Calculated properties

Sn₂Ni₄CaSr (space group P-6m2, hexagonal), In dopant on a Sn site (In_{Sn}), 1 out of 8
functional: HSE06
density of states within about 0.4 eV of the Fermi level: 0.475 states/eV per atom

V4MoIr5 (space group P4/mmm), (101) surface, 5.4 Å film
functional: r²SCAN
density of states within about 0.2 eV of the Fermi level: 0.984 states/eV per atom

SrCuSn2 (space group Cmcm), (001) surface, 4.5 Å film
functional: SOGGA
remark: doubtful: it includes the strain energy of another functional's geometry
surface energy: 0.9 J/m²

(10-10) HfSc₂Mg surface (space group R-3m, rhombohedral), t_film = 3.7 Å
functional: SevenNet-0 (machine-learned potential)
remark: doubtful: a label or description may not fit the structure that was computed
surface energy: 1.0 J/m²

Ag2MnCr2S6 (space group C2/m), (110) surface, 10.1 Å film
functional: r²SCAN
ionization potential: 5.4 eV

(100) Fe₂TmSi₂ surface (space group I4/mmm, tetragonal), t_film = 3.9 Å
functional: PBEsol
remark: doubtful
density of states within about 0.2 eV of the Fermi level: 2.520 states/eV per atom

(100) MoW₄Nb surface (space group C2/m, monoclinic), t_film = 11.7 Å
functional: HSE06
theoretical band gap: 0.0 eV

Mn₄ZrCaSi₄ (space group P4/mmm, tetragonal), Pb dopant on a Si site (Pb_{Si}) (site 2 of 2), 1 out of 16
functional: HSE06
density of states within about 0.4 eV of the Fermi level: 0.286 states/eV per atom
net spin moment of the cell: 61.42 μB
largest spin moment on one atom: 4.059 μB

orthorhombic yttrium orthoferrite
functional: TM
largest spin moment on one atom: 0.947 μB

NbTaK₂O₆ (space group Fm-3m, cubic)
functional: r²SCAN
bulk modulus: 202 GPa

ZrPt4Hg2Au2 (space group Imm2)
functional: PBEsol
theoretical band gap: 0.0 eV

InAl5As6 (space group C2), neutral In vacancy, 48-atom cell, from the pure elements
functional: TM
remark: doubtful: it includes the strain energy of another functional's geometry
formation energy: 3.7 eV

(11-20) SnHgSe surface (space group P3m1, trigonal), t_film = 10.3 Å
functional: TASK
electron affinity: 3.0 eV

NiCu5 (space group P-3m1), (11-20) surface, 7.5 Å film
functional: r²SCAN
net magnetic moment: 0.1 μB per atom

YCo2Ge2 (space group P4/nmm), (100) surface, 8.0 Å film
functional: HSE06
work function: 4.1 eV

GdNi2 (space group Fd-3m), neutral Gd vacancy, 24-atom cell
functional: HSE03
net spin moment of the cell: 51.92 μB
largest spin moment on one atom: 7.113 μB